Calculated properties

DFT-PBEsol predicts that monoclinic NiTi (P2$_1$/m) (+1.2% shear deformation between [100] and [010]) (remark: doubtful: it relaxed to a cell whose proportions differ from the given one's by over 8%; without LO-TO splitting) has a top zone-centre optical mode of 254 cm-1.
vdW-DF-cx gives ScNbRu4 (F-43m) a mean atomic volume of 16 A^3/atom.
DFT-PBEsol predicts that MgCu2SnSe3Te (Cm) has an enthalpy of formation of -0.4 eV atom⁻¹.
PET-MAD-S 1.6+D3(BJ) (machine-learned potential) predicts that hexagonal FrLuTe$_2$ (P6$_3$/mmc) (remark: without LO-TO splitting) has a top zone-centre optical mode of 142 cm-1.